First-principles data

HSE06 predicts that HfTa2NbC4 in Pmm2 has a calculated E_g of 0.0 eV.

r²SCANh predicts that GaLaO3 in P63/mmc has a calculated E_g of 4.1 eV. When GaLaO3 (orthorhombic perovskite, Pnma) is measured, the band gap is 4.4 eV.

HSE06 predicts that Rb2NaCaF6 in Fm-3m (at 9 GPa) (remark: doubtful: a missing or small moment may come from starting with too little spin, or none) has a calculated E_g of 0.0 eV.

HSE06 predicts that Ga2In3P3As2 in Imm2 has a calculated E_g of 1.1 eV.

PBEsol+DMFT predicts that ZnMnHg2S2Se2 in P1 ((001) in-plane biaxial strain of +3%, no out-of-plane cell relaxation) has a calculated E_g of 0.8 eV.

HSE06 gives Pb4S2SeTe in P4mm a calculated E_g of 0.8 eV.

LDA predicts that TaSi4C5 in Cm has a calculated E_g of 0.0 eV.

r2SCAN gives WSnCu6Se4S4 in Imm2 a calculated E_g of 0.5 eV.

HSE06 predicts that CaSiTeO6 in P-6c2 has a calculated E_g of 5.4 eV.

PBEsol+SOC gives CoRh2Mo3 in P-6m2 (under 4 GPa pressure) a calculated E_g of 0.0 eV.

B3PW91 gives RhAlF6 in R-3 a calculated E_g of 4.5 eV.

HSE06 predicts that Al2BAs3 in Imm2 (biaxially strained by +1% in the (100) plane) has a calculated E_g of 1.4 eV.

HSE12+SOC predicts that Ti3MoN2 in Imma has a calculated E_g of 0.0 eV.

r2SCAN predicts that Ti4C3 in C2/m (same cell size and shape as V4C3) has a calculated E_g of 0.0 eV.

HSE06+D3 predicts that NiO2 in P63mc (biaxially strained by -0.75% in the (0001) plane) has a calculated E_g of 2.8 eV.

HISS predicts that NbWTi2C4 in P4mm has a calculated E_g of 0.0 eV.